Calculated properties

Task: estimate the HSE06 hybrid DFT result for a C dangling bond (backed by three Si, a C adatom over a second-layer C) with added SH near the interface of SiO2 on the polar faces of 4H-SiC (depth 0.4 Å from interface 1 into amorphous SiO2, 4H-SiC Si face (0001)) (remark: one site in one model; the site was built around H, so may be tight; a lower structure may be missing; a nearby site is lower; a lower state of another sort isn't counted; its depth differs with its charge; not checked against measurements).
Answer: binding energy (positive if bound) relative to a free SH radical (charge 0 before and after) 2.32 eV and binding energy (positive if bound) relative to a free SH radical (Fermi level at the CBM of 4H-SiC) 2.32 eV